Computed values

The reaction O-H* + HfCl4 → O-HfCl3* + HCl at a full inhibitor layer of 3-hexyne (bound by hexyne + H* → C6H11*; 2.7 per nm²) on amorphous TiO$_{2}$ surface with an OH density of 4.1 nm⁻² (1.46 nm² slab cell, gas phase at 10 Pa) was studied in transition-state theory on HSE06-D3(BJ)//r2SCAN+rVV10 (remark: not checked against measurements; a higher saddle may lie on the way; an unconfirmed saddle; one patch of a glass that a learned potential made; the rate leaves out the wait in a deeper state, so may be far too fast; with estimated vibrations), where its Arrhenius activation energy of the reaction from the adsorbed state (250 °C) equals 0.88 eV, its log10 of the rate constant of the reaction from the adsorbed state in s⁻¹ (250 °C) equals 4.6, its log10 of the reverse rate constant in s⁻¹ (250 °C) equals 12.7 and its log10 of the reaction probability per collision (250 °C) equals 0.0.
The reaction Si(nBu)(OH)3 → C4H11O3Si* + H* (by O-H scission; Si(nBu)(OH)3 = butyltrihydroxysilane) on clean molybdenum (110) surface (1.12 nm² slab cell, gas phase at 10 Pa) was studied in transition-state theory on optB88-vdW//r2SCAN+rVV10 (remark: r2SCAN+rVV10 missed its lab check on sticking probabilities; with estimated vibrations), where its Arrhenius activation energy of the reaction from the adsorbed state (250 °C) equals 0.24 eV, its log10 of the rate constant of the reaction from the adsorbed state in s⁻¹ (250 °C) equals 11.8, its log10 of the reverse rate constant in s⁻¹ (250 °C) equals -4.1 and its log10 of the reaction probability per collision (250 °C) equals 0.0.
Within transition-state theory on r2SCAN+rVV10, the reaction Mo(PhEt)2 → C16H19Mo* + H* (by C-H scission; Mo(PhEt)2 = bis(ethylbenzene)molybdenum) at a full inhibitor layer of pyridine (bound by pyridine → C5H4N* + ½ H2; 4.7 per nm²) on clean tungsten (110) surface (1.48 nm² slab cell, gas phase at 10 Pa) (remark: not checked against measurements; the inhibitors move aside, over an unknown barrier; with estimated vibrations) is found to have a Arrhenius activation energy of the reaction from the adsorbed state (250 °C) of 1.69 eV, a log10 of the prefactor of the reaction from the adsorbed state in s⁻¹ (250 °C) of 11.6, a log10 of the rate constant of the reaction from the adsorbed state in s⁻¹ (250 °C) of -4.6 and a log10 of the reverse rate constant in s⁻¹ (250 °C) of 6.6.
The reaction [C2H3O2]* + Mo(C6H6)2 → [C2H3O2]Mo(C6H6)* + C6H6 at a full inhibitor layer of acetic acid (bound by AcOH + OH* → C2H3O2* + H2O; 3.4 per nm²), less one molecule per cell, on amorphous SiO$_{2}$ surface with an OH density of 4.1 nm⁻² (1.45 nm² slab cell, gas phase at 10 Pa) was studied in transition-state theory on r2SCAN+rVV10 (remark: not checked against measurements; from a constrained structure, not a true saddle; one patch of a glass that a learned potential made; the slab has a lower form; with estimated vibrations), where its Arrhenius activation energy of the reaction from the adsorbed state (250 °C) equals 1.71 eV, its log10 of the prefactor of the reaction from the adsorbed state in s⁻¹ (250 °C) equals 12.0 and its log10 of the rate constant of the reaction from the adsorbed state in s⁻¹ (250 °C) equals -4.5.
Within transition-state theory on optB88-vdW//r2SCAN+rVV10, the reaction Ru(C6H6)(chd) → Ru(C6H6)* + chd (Ru(C6H6)(chd) = (benzene)(1,3-cyclohexadiene)ruthenium) on Si(100)-(2×1), with one H on each dimer atom (1.18 nm² cell, gas at 10 Pa) (remark: r2SCAN+rVV10 missed its lab check on sticking probabilities; a lower path may exist; from a constrained structure, not a true saddle; the products lie above the transition state; with estimated vibrations) is found to have a Arrhenius activation energy of the reaction from the adsorbed state (250 °C) of 1.49 eV, a log10 of the rate constant of the reaction from the adsorbed state in s⁻¹ (250 °C) of -1.7 and a log10 of the reaction probability per collision (250 °C) of -12.8.
The reaction SiMe3(NHSiMe3) → C6H18NSi2* + H* (by C-H scission; SiMe3(NHSiMe3) = hexamethyldisilazane) on clean ruthenium (0001) surface (1.01 nm² slab cell, gas phase at 10 Pa) was studied in transition-state theory on optB88-vdW//r2SCAN+rVV10 (remark: r2SCAN+rVV10 missed its lab check on sticking probabilities; with estimated vibrations), where its Arrhenius activation energy of the reaction from the adsorbed state (250 °C) equals 0.49 eV, its log10 of the rate constant of the reaction from the adsorbed state in s⁻¹ (250 °C) equals 5.9, its log10 of the reverse rate constant in s⁻¹ (250 °C) equals 0.5 and its log10 of the reaction probability per collision (250 °C) equals -3.4.
Within transition-state theory on rev-vdW-DF2//r2SCAN+rVV10, the reaction N-H* + Ru(cymene)(chd) → N-Ru(cymene)(chd·H)* (Ru(cymene)(chd) = (1,3-cyclohexadiene)(p-cymene)ruthenium) on amorphous Si$_{3}$N$_{4}$ film surface with NH$_{2}$ and NH site densities of 4.3 and 4.3 nm⁻², respectively (1.16 nm² slab cell, gas phase at 10 Pa) (remark: this method missed its lab check on sticking probabilities; a lower path may exist; crowded by its periodic images; its edge-sharing tetrahedra may be unusually reactive; one patch of a glass that a learned potential made; the slab has a lower form) is found to have a Arrhenius activation energy of the reaction from the adsorbed state (250 °C) of 1.47 eV, a log10 of the rate constant of the reaction from the adsorbed state in s⁻¹ (250 °C) of -0.6, a log10 of the reverse rate constant in s⁻¹ (250 °C) of 7.4 and a log10 of the forward rate per site in s⁻¹, ignoring the reverse reaction (250 °C) of -7.3.
The reaction O-H* + MoO2Cl2 → O-MoO2Cl* + HCl at a full inhibitor layer of ethanol (bound by EtOH + OH* → C2H5O* + H2O; 3.4 per nm²), less one molecule per cell, on W native oxide, modeled as a-WO$_{3}$ with 4.1 OH/nm² (1.46 nm² slab cell, gas phase at 10 Pa) was studied in transition-state theory on ωB97M-V//r2SCAN+rVV10 (remark: not checked against measurements; from a constrained structure, not a true saddle; one patch of a glass that a learned potential made; with estimated vibrations), where its Arrhenius activation energy of the reaction from the adsorbed state (400 °C) equals 1.01 eV, its log10 of the rate constant of the reaction from the adsorbed state in s⁻¹ (400 °C) equals 5.7, its log10 of the reverse rate constant in s⁻¹ (400 °C) equals 8.2 and its log10 of the reaction probability per collision (400 °C) equals -6.5.
The reaction N-H* + RuO4 → N-RuO3(OH)* on AlN(0001) fully covered by NH$_{2}$ and NH$_{3}$ in a 3:1 ratio, one per top Al site (1.00 nm² slab cell, gas phase at 10 Pa) was studied in transition-state theory on HSE06-D3(BJ)//r2SCAN+rVV10 (remark: r2SCAN+rVV10 missed its lab check on sticking probabilities; the polar slab has an unscreened field), where its Arrhenius activation energy of the reaction from the adsorbed state (250 °C) equals 2.14 eV, its log10 of the rate constant of the reaction from the adsorbed state in s⁻¹ (250 °C) equals -8.8 and its log10 of the forward rate per site in s⁻¹, ignoring the reverse reaction (250 °C) equals -16.6.
Within transition-state theory on rev-vdW-DF2//r2SCAN+rVV10, the reaction [C4H9S]* + TiCl4 → Cl* + [C4H9S]TiCl3 at a full inhibitor layer of butanethiol (bound by BuSH → C4H9S* + ½ H2; 5.6 per nm²), less one molecule per cell, on clean TiN(100) surface (1.78 nm² slab cell, gas phase at 10 Pa) (remark: not checked against measurements; from a constrained structure, not a true saddle; its electronic state is in doubt; the reference layer relaxed to a lower form; with estimated vibrations) is found to have a Arrhenius activation energy of the reaction from the adsorbed state (250 °C) of 1.26 eV and a log10 of the rate constant of the reaction from the adsorbed state in s⁻¹ (250 °C) of -1.1.
The reaction O-H* + HfCp2Me2 → O-Hf(C5H5)2Me* + CH4 (HfCp2Me2 = bis(cyclopentadienyl)dimethylhafnium) at a full inhibitor layer of bis(dimethylamino)dimethylsilane (bound by SiMe2(NMe2)2 + H* → SiC4H12N* + C2H7N; 1.7 per nm²) on amorphous HfO$_{2}$ surface with an OH density of 6.7 nm⁻² (1.19 nm² slab cell, gas phase at 10 Pa) was studied in transition-state theory on HSE06-D3(BJ)//r2SCAN+rVV10 (remark: not checked against measurements; one patch of a glass that a learned potential made; with estimated vibrations), where its Arrhenius activation energy of the reaction from the adsorbed state (250 °C) equals 2.03 eV, its log10 of the rate constant of the reaction from the adsorbed state in s⁻¹ (250 °C) equals -8.3, its log10 of the reverse rate constant in s⁻¹ (250 °C) equals -7.7 and its log10 of the reaction probability per collision (250 °C) equals -20.0.
The reaction [C6H6N]* + HfCl4 → Cl* + [C6H6N]HfCl3 at a full inhibitor layer of aniline (bound by aniline + OH* → C6H6N* + H2O; 3.8 per nm²) on disordered RuO$_{2}$ layer on Ru(0001), with 3.8 OH per nm² (a model of ruthenium's native oxide) (1.57 nm² slab cell, gas phase at 10 Pa) was studied in transition-state theory on r2SCAN+rVV10 (remark: not checked against measurements; from a constrained structure, not a true saddle; one patch of a glass that a learned potential made; the products lie above the transition state; with estimated vibrations), where its Arrhenius activation energy of the reaction from the adsorbed state (250 °C) equals 0.87 eV, its log10 of the prefactor of the reaction from the adsorbed state in s⁻¹ (250 °C) equals 13.1, its log10 of the rate constant of the reaction from the adsorbed state in s⁻¹ (250 °C) equals 4.8 and its log10 of the reaction probability per collision (250 °C) equals -9.7.
Within transition-state theory on r2SCAN+rVV10, the reaction Mo(C6H6)* + H2 → Mo(H2)* + C6H6 (with the co-reactant's H-H bond parted) on a-Al$_{2}$O$_{3}$ surface (7.2 OH·nm⁻²) after conversion of Mo(C$_{6}$H$_{6}$)$_{2}$ to Mo(C$_{6}$H$_{6}$)* with C$_{6}$H$_{6}$ evolution (1.11 nm² slab cell, gas phase at 10 Pa) (remark: not checked against measurements; a higher saddle may lie on the way; a lower path may exist; a spin crossing wasn't calculated; an upper limit; one patch of a glass that a learned potential made; the precursor's own reaction is doubtful; the products lie above the transition state; the slab has a lower form) is found to have a Arrhenius activation energy of the reaction from the adsorbed state (250 °C) of 0.63 eV, a log10 of the prefactor of the reaction from the adsorbed state in s⁻¹ (250 °C) of 13.4, a log10 of the rate constant of the reaction from the adsorbed state in s⁻¹ (250 °C) of 7.4 and a log10 of the reaction probability per collision (250 °C) of -7.0.
The reaction Cu(hfac)2 → Cu(hfac)* + hfac* (Cu(hfac)2 = bis(hexafluoroacetylacetonato)copper) on clean copper (111) surface (1.48 nm² slab cell, gas phase at 10 Pa) was studied in transition-state theory on rev-vdW-DF2//r2SCAN+rVV10 (remark: this method missed its lab check on sticking probabilities; a lower, reacted state exists; the adsorbed molecule has a nearly broken bond), where its Arrhenius activation energy of the reaction from the adsorbed state (250 °C) equals 0.03 eV, its log10 of the rate constant of the reaction from the adsorbed state in s⁻¹ (250 °C) equals 11.5 and its log10 of the forward rate per site in s⁻¹, ignoring the reverse reaction (250 °C) equals 4.0.
The reaction C6H6N* + H2 → aniline + H* at a full inhibitor layer of aniline (bound by aniline + OH* → C6H6N* + H2O; 3.6 per nm²) on w-CoO(0001) with a bridging OH density of 5.7 × 10¹⁴ cm⁻² (Co native oxide model) (1.40 nm² slab cell, gas phase at 10 Pa) was studied in transition-state theory on HSE06-D3(BJ)//r2SCAN+rVV10 (remark: r2SCAN+rVV10 missed its lab check on layers' densities and losses; includes a rearrangement of the surface; the reference surface relaxed to a lower form; the surface rearranged as it relaxed), where its Arrhenius activation energy of the reaction from the adsorbed state (250 °C) equals 0.49 eV and its log10 of the rate constant of the reaction from the adsorbed state in s⁻¹ (250 °C) equals 6.4.
The reaction Ru(tmm)(CO)3 → C7H5O3Ru* + H* (by C-H scission; Ru(tmm)(CO)3 = tricarbonyl(trimethylenemethane)ruthenium) at a full inhibitor layer of aniline (bound by aniline → C6H6N* + ½ H2; 2.0 per nm²) on clean cobalt (0001) surface (1.47 nm² slab cell, gas phase at 10 Pa) was studied in transition-state theory on optB88-vdW//r2SCAN+rVV10 (remark: not checked against measurements; from a constrained structure, not a true saddle; the inhibitors move aside, over an unknown barrier; the top may be a constrained point on the way into the layer; with estimated vibrations), where its Arrhenius activation energy of the reaction from the adsorbed state (250 °C) equals 0.65 eV, its log10 of the rate constant of the reaction from the adsorbed state in s⁻¹ (250 °C) equals 5.8, its log10 of the reverse rate constant in s⁻¹ (250 °C) equals -10.3 and its log10 of the reaction probability per collision (250 °C) equals -7.7.